Simulation summary

Cs1 F2 H1 O6 S2 (space group C2/c, #15), n-type carriers
functional: HSE06 + spin-orbit coupling
thermoelectric power at room temperature and a carrier density of 1e+18 cm⁻³: -416 μV K⁻¹
thermoelectric power at room temperature and a carrier density of 1e+19 cm⁻³: -224 μV K⁻¹
thermoelectric power at room temperature and a carrier density of 1e+20 cm⁻³: -75 μV K⁻¹

Cr9 O2 S22 Sr6 (space group R-3, #148), at 600 K
functional: r²SCAN
remark: metallic, and in good metals electrons carry most of the heat; the lattice part leaves out scattering by electrons, so may be too high
κL,a: 0.73 W m⁻¹ K⁻¹
b-axis lattice thermal conductivity: 0.73 W m⁻¹ K⁻¹
c-axis phonon thermal conductivity kph: 0.55 W m⁻¹ K⁻¹

Ba6Te3Se2S (space group C2/m), at 600 K
functional: r²SCAN+rVV10
cubic anharmonic force as a percentage of the harmonic force at classical thermal displacements: 28
four-phonon percentage of the total scattering rate of heat-carrying phonons: 16
percent of lattice heat conduction due to interband phonon tunneling: 12

arsenic dioxide (space group Pnma, #62), n-type carriers
functional: HSE06 + spin-orbit coupling
thermoelectric power at 600 K and a carrier density of 1e+18 cm⁻³: -668 μV K⁻¹
thermoelectric power at 600 K and a carrier density of 1e+19 cm⁻³: -470 μV K⁻¹
thermoelectric power at 600 K and a carrier density of 1e+20 cm⁻³: -275 μV K⁻¹
thermoelectric power at 600 K and a carrier density of 1e+21 cm⁻³: -105 μV K⁻¹

K2 P2 Pd1 (space group Cmcm, #63)
functional: r²SCAN + spin-orbit coupling
remark: The undoped crystal's own electrons and holes change the coefficient by 10 μV/K or more up to 10¹⁸ per cm³ at 900 K, and the second set's often at heavier doping and lower temperature too. Those values hang on the gap, and on giving electrons and holes the same relaxation time. r2SCAN usually makes a gap too narrow. HSE06 gives these bands a gap of 1.77 eV
intrinsic Seebeck coefficient at 600 K with DOS scattering: 780 μV K⁻¹
intrinsic Seebeck coefficient at 900 K with DOS scattering: 558 μV K⁻¹

BaBi4O6Br2 (space group I4/mmm)
functional: r²SCAN + spin-orbit coupling
remark: The undoped crystal's own electrons and holes change the coefficient by 10 μV/K or more up to 10²¹ per cm³ at 300 K, up to 10²¹ at 600 K and up to 10²¹ at 900 K, and the second set's often at heavier doping and lower temperature too. Those values, of which some even have their sign reversed, hang on the overlap, and on giving electrons and holes the same relaxation time. r2SCAN can close a real gap. HSE06 gives these bands a gap of 0.05 eV
intrinsic Seebeck coefficient at room temperature: -2 μV K⁻¹
intrinsic Seebeck coefficient at 600 K: -9 μV K⁻¹
intrinsic Seebeck coefficient at 900 K: -16 μV K⁻¹

Mg1 Mn1 O5 Si1 (space group P-1, #2)
functional: r²SCAN+U
Mg-projected mean phonon frequency: 268 cm-1
Mn-projected mean phonon frequency: 354 cm-1
Si-projected mean phonon frequency: 569 cm-1
O-projected mean phonon frequency: 510 cm-1

P1 Rh1 S1 (space group P213, #198), at 300 K
functional: r²SCAN
phonon frequency below which 50% of the heat is carried: 99 cm-1
phonon frequency below which 90% of the heat is carried: 186 cm-1

Nb2 Se9 (space group P-1, #2), at 300 K
functional: r²SCAN+rVV10
median phonon mean free path for heat conduction: 24 nm
median phonon group velocity (heat-carrying modes): 1.6 km/s
median lifetime of heat-carrying phonons: 15 ps

Bi2Ge2Se5 (space group P-3m1), holes
functional: HSE06 + spin-orbit coupling
thermoelectric power at 600 K and a carrier density of 1e+18 cm⁻³: 416 μV K⁻¹
thermoelectric power at 600 K and a carrier density of 1e+19 cm⁻³: 419 μV K⁻¹
thermoelectric power at 600 K and a carrier density of 1e+20 cm⁻³: 242 μV K⁻¹
thermoelectric power at 600 K and a carrier density of 1e+21 cm⁻³: 99 μV K⁻¹

Ag2B2SeS3 (space group C2), holes
functional: HSE06 + spin-orbit coupling
thermoelectric power at 600 K and a carrier density of 1e+18 cm⁻³: 674 μV K⁻¹
thermoelectric power at 600 K and a carrier density of 1e+19 cm⁻³: 478 μV K⁻¹
thermoelectric power at 600 K and a carrier density of 1e+20 cm⁻³: 296 μV K⁻¹
thermoelectric power at 600 K and a carrier density of 1e+21 cm⁻³: 155 μV K⁻¹

Cu2 Mg1 Se4 Si1 (space group I-42m, #121)
functional: r²SCAN
heat of formation: -0.64 eV per atom

La1 Mn1 O1 Se2 (space group C2/m, #12)
functional: r²SCAN
remark: without LO-TO splitting
highest optical phonon frequency at Γ: 474 cm-1

swedenborgite (NaBe4SbO7)
functional: r²SCAN
one-dimensional rms displacement of Na atoms at 0 K: 0.073 angstrom
one-dimensional rms displacement of Be atoms at 0 K: 0.056 angstrom
one-dimensional rms displacement of Sb atoms at 0 K: 0.027 angstrom
one-dimensional rms displacement of O atoms at 0 K: 0.052 angstrom

As1 Ba3 N1 (space group P63/mmc, #194)
functional: r²SCAN + spin-orbit coupling
remark: The undoped crystal's own electrons and holes change the coefficient by 10 μV/K or more up to 10¹⁸ per cm³ at 900 K, and the second set's often at heavier doping and lower temperature too. Those values hang on the gap, and on giving electrons and holes the same relaxation time. r2SCAN usually makes a gap too narrow. HSE06 gives these bands a gap of 1.40 eV
intrinsic Seebeck coefficient at 600 K: -3 μV K⁻¹
intrinsic Seebeck coefficient at 900 K: -90 μV K⁻¹

La2MgHfO6 (space group P21/c), at 600 K
functional: r²SCAN
median phonon mean free path for heat conduction: 25 nm
median phonon group velocity (heat-carrying modes): 2.9 km/s
median lifetime of heat-carrying phonons: 6.9 ps